Computed values

Q: What does HSE06 on r2SCAN geometries give for the nearest metal to an H on metal at an O vacancy holding one H (charge -1; with two electrons trapped on metals) in underdense amorphous InGaZnO₄ of density 5.24 g/cm³ (remark: such values missed their lab check; a learned potential made the glass; some sites may ionize in a larger cell; some sites include a lasting rearrangement of the glass; most sites are probably less stable than at charge +1)?
A: The site-averaged magnitude of the ⁷¹Ga NMR quadrupolar coupling C_Q (16 such Ga sites) is 17.4 MHz, the minimum magnitude of C_Q(⁷¹Ga) over 16 such Ga sites is 5.0 MHz, the largest absolute ⁷¹Ga NQCC (C_Q) across 16 sites where that atom is Ga is 32.6 MHz, the 1σ scatter in the magnitude of C_Q(⁷¹Ga) over 16 sites occupied by Ga is 7.6 MHz and the mean magnitude of the ⁷¹Ga quadrupole coupling constant C_Q over the 13 sites bonded to 3 O and 1 H is 18.2 MHz.

Task: estimate the DFT-r2SCAN result for the nearest metal to an H on metal at an O vacancy holding one H (charge -1; with two electrons trapped on metals) in amorphous In-Ga-Zn oxide (In:Ga:Zn = 2:1:3) (remark: such values missed their lab check; a learned potential made the glass; most sites may ionize in a larger cell; some sites aren't minima in HSE06; some sites include a lasting rearrangement of the glass; most sites are probably less stable than at charge +1).
Answer: site-averaged magnitude of the ⁷¹Ga NMR quadrupolar coupling C_Q (4 such Ga sites) 17.9 MHz, minimum magnitude of C_Q(⁷¹Ga) over 4 such Ga sites 13.5 MHz, largest absolute ⁷¹Ga NQCC (C_Q) across 4 sites where that atom is Ga 25.6 MHz and 1σ scatter in the magnitude of C_Q(⁷¹Ga) over 4 sites occupied by Ga 5.4 MHz